Calculated properties

Compound, Symmetry, Case, Method, Remark, Result
Co1 Ir1 Mo1, No. 11, -, RPA@r2SCAN, doubtful: it includes the strain energy of another functional's geometry, formation energy -0.13 eV atom⁻¹
WN, F-43m, -, DFT-LDA, -, density of states within about 0.2 eV of the Fermi energy 0.916 states/eV per atom; mean magnitude of the group velocity on the Fermi surface 4.693 10⁵ m/s
Ag2 Au1 Ca2 Ni7, No. 6, -, optB86b-vdW, -, density of states within about 0.4 eV of the Fermi energy 1.062 states/eV per atom
Cs2 H6 Mn1 Na1, No. 164, -, MACE-MPA-0 (machine-learned potential), -, average volume per atom 18.8 Å3/atom
Pd1 Pt1 Zr2, No. 11, -, v2-sregTM, doubtful, density of states within about 0.2 eV of the Fermi energy 0.527 states/eV per atom
Hg2MgSTe2, I-4m2, +1% biaxial strain in the (110) plane, r²SCAN, -, ΔE vs. the undeformed cell 0.726 meV/atom; mean in-plane stress σ∥ (positive = tensile) 0.373 GPa
Ba1 Bi4 Ca1 Mg4, No. 65, -, HSE, -, calculated Eg (direct) 0.225 eV
Cd2 Cu3 Ni3, No. 47, -, GGA-PBEsol, -, K0 156 GPa
Al1 Ga7 S8, No. 156, -, HSE06+D3, -, calculated bandgap 2.30 eV
Mg1 Ni1 Pt2, No. 123, FM spin arrangement, DFT-LDA, -, magnetization M 0.00 μ_B/atom
Hg1 In1 P1 S1, No. 160, -, PET-OMat-S (machine-learned potential), without LO-TO splitting, highest phonon wavenumber at q = 0 (without LO–TO splitting) 307 1/cm
Si1 V1, No. 198, -, HSE, -, calculated bandgap 0.00 eV